Crystal	Space group	Theory	Computed band gap [eV]
Cs2(O2)(OH)·H2O	P1	HSE06	2.6